Computed values

cubic La2O3, F-on-O substitution (F(O)) by r2SCAN with HSE06 band edges (remark: a further charge may be stable; this method missed its lab check) → upper limit of the stable charge-state range 1 e, minimum stable charge state 0.00 e
luzonite Ga0.75Al0.25As, interstitial F (F(i)), ordered alloy by DD-RSH-CAM (remark: a lower state may be missing; this method missed its lab check) → upper limit of the stable charge-state range 1 e, minimum stable charge state -1 e
ordered Mg0.125Zn0.875Se in F-43m, As-on-Zn substitution (As(Zn)), ordered alloy, Wyckoff position 4b, coordinated by 4 Se at an average distance of 2.47 Å by HSE06 (remark: a charge may not be stable) → upper limit of the stable charge-state range 2 e
Ge4SeS3 in P-1, O on Se's site, an ordered alloy by r2SCAN+rVV10 with HSE06 band edges (remark: a charge may not be stable; a further charge may be stable) → upper limit of the stable charge-state range 0.00 e, minimum stable charge state -2 e
rock-salt PbSe in Fm-3m, Pt on Pb's site by HSE06 (remark: a further charge may be stable; a charge may not be stable; a lower state may be missing; this method missed its lab check) → upper limit of the stable charge-state range 2 e
ordered In0.25Al0.75P in P-43m, Nb-on-Al substitution (Nb(Al)), ordered alloy by DD-RSH-CAM (remark: a charge may not be stable) → upper limit of the stable charge-state range 2 e
quartz-type GeO2, P-on-O substitution (P(O)) by DD-RSH-CAM (remark: this method missed its lab check) → upper limit of the stable charge-state range 7 e
ordered Ga0.5Al0.5Sb in P-4m2, Pt-on-Ga substitution (Pt(Ga)), ordered alloy by r2SCAN+rVV10 with HSE06 band edges (remark: a lower state may be missing; a further charge may be stable) → upper limit of the stable charge-state range 0.00 e
ordered Mg0.75Cd0.25Te in P-43m, Si-on-Te substitution (Si(Te)), ordered alloy by r2SCAN+rVV10 with HSE06 band edges (remark: a further charge may be stable; a charge may not be stable) → upper limit of the stable charge-state range 4 e
zinc-blende CdTe, As-on-Te substitution (As(Te)) by DD-RSH-CAM (remark: a lower state may be missing; a charge may not be stable; a further charge may be stable; this method missed its lab check) → upper limit of the stable charge-state range 1 e
ordered Ga0.25Al0.75P in P-43m, Pd-on-Al substitution (Pd(Al)), ordered alloy by DD-RSH-CAM (remark: a charge may not be stable) → upper limit of the stable charge-state range 2 e
ordered Sc0.125Al0.875N in Cm, B-on-Sc substitution (B(Sc)), ordered alloy by DD-RSH-CAM (remark: a charge may not be stable; the carriers may be the host's own) → upper limit of the stable charge-state range 2 e